Computed values

Calculations on Sn on Hf's site next to interstitial O in monoclinic HfO2 (P21/c) (charge +1, spin 1/2, about C1 symmetry, nucleus: O with 1 Sn at 2.03 Å, 2 Hf at 2.08 to 2.13 Å and 1 O at 2.32 Å, 2.32 Å from the atom with the most spin) with r²SCAN on HSE06 geometries yield a quadrupole coupling eQVzz/h of ¹⁷O of -3.87 MHz and a net spin on the atom (in its Voronoi cell) of 0.082 electrons. With r²SCAN on HSE06 geometries, we obtain for a Pd atom occupying a Zr lattice site (Pd_Zr) in monoclinic zirconia (charge -1, spin 1/2, about C1 symmetry, nucleus: O with 3 Zr at 2.09 to 2.20 Å and 1 Pd at 2.25 Å, 2.25 Å from the atom with the most spin) a quadrupole coupling eQVzz/h of ¹⁷O of -2.30 MHz and a net spin on the atom (in its Voronoi cell) of 0.107 electrons. With PBEsol on HSE06 geometries, we obtain for a Mn atom occupying an Al lattice site (Mn_Al) in sapphire (alumina) (charge 0, spin 2, about C1 symmetry, nucleus: O with 3 Al at 1.87 to 2.00 Å and 1 Mn at 1.88 Å, 1.88 Å from the atom with the most spin) (remark: the sign means little, as η is near 1) a quadrupole coupling eQVzz/h of ¹⁷O of 2.67 MHz.